Calculated properties

Within MACE-MPA-0 (machine-learned potential), Mo₂GaC in C2/m is found to have a shear modulus (Hill average) of 58.51 GPa, a Young's modulus (Hill average) of 156.5 GPa, an energy relative to the P63/mmc structure of 50.22 meV/atom, a Poisson's ratio (Hill average) of 0.337, a longitudinal speed of sound in a polycrystal of 5.305 km/s and a transverse speed of sound in a polycrystal of 2.630 km/s.
Within HSE06, WMn₄Al in F4̄3m (remark: doubtful) is found to have a shear modulus (Hill average) of 59.32 GPa, a Young's modulus (Hill average) of 146.5 GPa, an elastic constant C11 of 165.8 GPa, an elastic constant C12 of 55.00 GPa, an elastic constant C44 of 62.09 GPa and a largest spin moment on one atom of 3.979 μB.
Within MACE-MPA-0 (machine-learned potential), Ba₂Sc₂Sn₂O in I4/mmm is found to have a shear modulus (Hill average) of 24.59 GPa, a Young's modulus (Hill average) of 61.40 GPa, an elastic constant C11 of 69.32 GPa, an elastic constant C12 of 42.72 GPa, an elastic constant C13 of 22.50 GPa and an elastic constant C33 of 58.66 GPa.
Within PET-OMat-S (machine-learned potential), ZrIrAs in P4̄3m is found to have a shear modulus (Hill average) of 50.23 GPa, a Young's modulus (Hill average) of 134.0 GPa, a highest zone-centre vibration of the computed cell of 276.4 cm⁻¹, an energy relative to the F-43m order of 322.0 meV/atom, a Poisson's ratio (Hill average) of 0.334 and a longitudinal speed of sound in a polycrystal of 4.545 km/s.